{"compound": "surface obtained from clean α-Al2O3(1-102) by exchanging 6.6 O/nm² for 2 F apiece", "system": "1.22 nm² cell", "method": "r²SCAN+rVV10", "remark": "a rebuilt layer, which a real surface needn't reach", "mean net atomic charge (Bader) before modification, surface Al that gains 2 added F neighbors [e]": 2.58, "final-state mean Bader charge of surface aluminum bonded to 2 added F [e]": 2.61, "average initial length of the Al–O back bonds left unbroken by the modification, for surface Al atoms that bond to 2 added F [Å]": 1.898, "average backbond length to O after the modification for surface Al bound to 2 of the added F (intact backbonds only) [Å]": 1.917}
{"compound": "GaN(10-10), with one OH on each top Ga and one H on each top N, after adsorbing 6.1 HF per nm²", "system": "0.99 nm² cell", "method": "r²SCAN+rVV10", "remark": "a rebuilt layer, which a real surface needn't reach", "average Bader atomic charge before the modification, for lifted surface N bonded to 1 of the added H [e]": -1.51, "mean Bader charge on the modified surface, lifted N bonded to 1 added H [e]": -1.26, "N–Ga bond length before modification, averaged over the intact back bonds of raised surface N bonded to 1 added H [Å]": 1.951, "N–Ga bond length following modification, averaged over the intact back bonds of raised surface N bonded to 1 added H [Å]": 1.961}
{"compound": "Ta(110) surface carrying 13.0 adsorbed chlorine atoms per nm², with no termination before adsorption", "system": "0.92 nm² cell", "method": "r²SCAN+rVV10", "mean net atomic charge (Bader) before modification, surface Ta that gains 3 added Cl neighbors [e]": -0.12, "final-state mean Bader charge of surface tantalum bonded to 3 added Cl [e]": 0.52, "initial mean bond distance to back-bonded Ta neighbors, intact bonds, for surface Ta that takes up 3 added Cl [Å]": 2.825, "mean bond distance from surface Ta carrying 3 added Cl to its back-bonded Ta neighbours, intact bonds, after modification [Å]": 2.858}
{"compound": "HF-covered hexagonal La2O3(0001) (11.6 HF per nm², starting from the bare surface)", "system": "1.20 nm² cell", "method": "r²SCAN+rVV10", "remark": "a rebuilt layer, which a real surface needn't reach", "mean net atomic charge (Bader) before modification, surface O that gains 1 added H neighbors [e]": -1.39, "final-state mean Bader charge of surface oxygen bonded to 1 added H [e]": -1.33, "average initial length of the O–La back bonds left unbroken by the modification, for surface O atoms that bond to 1 added H [Å]": 2.440, "average backbond length to La after the modification for surface O bound to 1 of the added H (intact backbonds only) [Å]": 2.547}
{"compound": "HBr-covered tetragonal SrTiO3(001), SrO-terminated, at 9.9 HBr per nm², starting from the bare surface", "system": "1.21 nm² cell", "method": "r²SCAN+rVV10", "remark": "a lower structure may exist; a rebuilt layer, which a real surface needn't reach", "mean net atomic charge (Bader) before modification, surface O that gains 1 added H neighbors [e]": -1.37, "final-state mean Bader charge of surface oxygen bonded to 1 added H [e]": -1.30, "mean length of the intact back bonds to Sr, Ti before the modification (surface O bonded to 1 H of the added atoms) [Å]": 2.359, "mean length of the intact back bonds to Sr, Ti after the modification (surface O bonded to 1 H of the added atoms) [Å]": 2.376}